Simulation summary

With LAK on r2SCAN geometries, we obtain for a Zn atom (bonded to 4 O; to 3 O without the defect; 3.82 Å from the defect) at an O vacancy (charge 0; the missing O was bonded to 3 In; nearest metals In at 1.9 Å, In at 2.1 Å, In at 2.4 Å, Ga at 3.3 Å and Ga at 3.6 Å) in amorphous InGaZnO4 of low density (4.75 g/cm³) (remark: such values missed their lab check; a learned potential made the glass) a nuclear quadrupole coupling constant C_Q of ⁶⁷Zn of 37.7 MHz.